Calculated properties

Formula & Space group & Theory & Remark & Formation energy [eV atom⁻¹] \\
\hline
TlSe-type GaInSe$_{2}$ & I4/mcm & PET-OMAD-S (machine-learned potential) & - & -0.5 \\
ZnHg$_{4}$S$_{4}$Se & R3m & AM05 & doubtful: it includes the strain energy of another functional's geometry & -0.2 \\
Sc2AlSi2 & P4/mbm & DFT-LDA & - & -0.8 \\
Rb2AsCl5 & I4mm & TPSS & - & -1.4 \\
stannite ZnCu$_{2}$SiSe$_{4}$ & - & HSE06 hybrid DFT & - & -0.5 \\
VZrSi & P4/nmm & DFT-LDA & doubtful: it includes the strain energy of another functional's geometry & -0.8 \\
Ti4MoIr3 & P4/mmm & vdW-DF-C09 & doubtful: it includes the strain energy of another functional's geometry & -0.7 \\
SnFeMn$_{2}$ & F$\bar{4}$3m & DFT-LDA & doubtful & 0.1 \\
MoTaC2 & P63/mmc & SCAN & doubtful: it includes the strain energy of another functional's geometry & -0.2 \\
BaAl2B2O7 & R32 & OFR2 & doubtful: it includes the strain energy of another functional's geometry & -2.5 \\
SrCaLa2Rh & P4/mmm & r2SCAN meta-GGA & - & -0.3 \\
CuIrCa$_{2}$N$_{2}$ & Pmmm & r2SCAN meta-GGA & - & -0.7 \\
NiBaSe$_{3}$ & P6$_{3}$/mmc & r2SCAN meta-GGA & - & -1.0 \\
PbMg$_{2}$SeS$_{2}$ & C2/m & MACE-MPA-0+D3(BJ) (machine-learned potential) & - & -1.2 \\
Al$_{4}$CuNi$_{2}$Co & Pmmm & optB88-vdW & - & -0.5 \\
NbLuBa$_{2}$O$_{6}$ & Fm$\bar{3}$m & DFT (PBEsol) & - & -3.2 \\
Zn$_{2}$MgSrGe$_{2}$ & P$\bar{3}$m1 & DFT (PBEsol) & - & -0.4 \\
Zn$_{3}$SeTe$_{2}$ & P6$_{3}$mc & r2SCAN meta-GGA & - & -0.6 \\
Al$_{5}$In$_{2}$Sb$_{7}$ & I$\bar{4}$m2 & AM05 & doubtful: it includes the strain energy of another functional's geometry & -0.1 \\
ZnBeGeTe$_{4}$ & I$\bar{4}$ & HSE06 hybrid DFT & - & -0.3 \\
SrCr2Sb2 & P-3m1 & r2SCAN meta-GGA & - & -0.5 \\
Pd$_{2}$Mg$_{3}$Sr & P6/mmm & TPSS & doubtful: it includes the strain energy of another functional's geometry & -0.4 \\
NbHf$_{3}$CN$_{3}$ & Pm$\bar{3}$m & r2SCAN+SOC & - & -1.5 \\
LaCu2Si3 & P6/mmm & HSE06 hybrid DFT & - & -0.3 \\